Calculated properties

Task: estimate the r2SCAN result for Hf<sub>2</sub>InSb<sub>3</sub> (space group P-4m2, no. 115).
Answer: Im ε<sub>inter</sub> at ħω = 3 eV 21 and Im ε<sub>inter</sub> at ħω = 5 eV 14